DFT results

formula, case, method, remark, result
wurtzite GaN with 8.33% Mg and 8.33% Zr on the cation sublattice, "(0001) growth plane, +2% biaxial strain, one quasi-random Ga40Mg4Zr4N48 simulation cell, free of domain walls", DFT-r2SCAN, the same calculation in r2SCAN+rVV10 missed its lab check, "d33,f along the film normal 5.35 pm/V"
polar orthorhombic (Pca21) Hf0.5Zr0.5O2 with La on 6.25% of the cation sites and compensating vacancies on 1.56% of the O sites, "(111) film at +3% biaxial strain, one quasi-random Hf15Zr15La2O63 cell, single domain, axis 1 the long one and 3 along the polarization as counted from fluorite", DFT (LDA), not checked against measurements, "d33,f along the film normal 0.85 pm/V"
wurtzite GaN with Ca on 8.33% of the cation sites and Hf on 8.33% of the cation sites, "(0001) film at -2% biaxial strain, one quasi-random Ga40Ca4Hf4N48 cell, single domain", DFT-PBEsol, the same calculation in r2SCAN+rVV10 missed its lab check, "d33,f along the film normal 2.23 pm/V"
wurtzite GaN with Mg on 8.33% of the cation sites and Ti on 8.33% of the cation sites, "(0001) film at +2% biaxial strain, one quasi-random Ga40Mg4Ti4N48 cell, single domain", DFT-r2SCAN, the same calculation in r2SCAN+rVV10 missed its lab check, "d33,f along the film normal 4.25 pm/V"
wurtzite Al0.67Sc0.33N alloyed with La at 16.7% of the cation sites, "(0001) growth plane, +1% biaxial strain, one quasi-random Al24Sc16La8N48 simulation cell, free of domain walls", DFT-r2SCAN, the same calculation in r2SCAN+rVV10 missed its lab check, "d33,f along the film normal 11.63 pm/V"
wurtzite AlN alloyed with Y at 16.7% of the cation sites, "(0001) growth plane, -2% biaxial strain, one quasi-random Al40Y8N48 simulation cell, free of domain walls", DFT-PBEsol, the same calculation in r2SCAN+rVV10 missed its lab check, "d33,f along the film normal 4.72 pm/V"
charge-compensated La/Ge co-doped polar orthorhombic ZrO2 (Pca2_1) with La on 6.25% and Ge on 3.12% of cation sites and vacancies on 1.56% of O sites, "unstressed, one Zr29La2GeO63 special quasi-random structure, single-domain, long axis labelled 1, positive 3 along the polarization relative to the fluorite parent phase", DFT-r2SCAN, not checked against measurements, "effective piezoelectric coefficient d33,f of a clamped film along c -2.73 pm/V"
polar orthorhombic (Pca21) Hf0.5Zr0.5O2 with Ga on 12.5% of the cation sites and compensating vacancies on 3.12% of the O sites, "(001) film at 0% biaxial strain, one quasi-random Hf14Zr14Ga4O62 cell, single domain, axis 1 the long one and 3 along the polarization as counted from fluorite", DFT (LDA), not checked against measurements, "d33,f along the film normal -3.98 pm/V"